DFT results

Task: estimate the r²SCAN+U result for FePO$_4$ (I$\bar{4}$, no. 82).
Answer: electron DOS effective mass 28 m_e, conduction band effective density of states N$_c$ at 300 K 3.8e+21 per cm³, splitting between the lowest CB and the next like-spin CB 0.00 eV, m$_h$* 20 m_e, effective hole mass for density of states calculations 16 m_e and N$_v$ at 300 K 1.7e+21 per cm³

Q: What does r²SCAN+rVV10 give for KTl2Sn2Br7 (Imm2)?
A: The Sn–Br nearest-neighbor distance is 2.67 Å, the Tl–Br nearest-neighbor distance is 3.12 Å and the K–Br nearest-neighbor distance is 3.43 Å.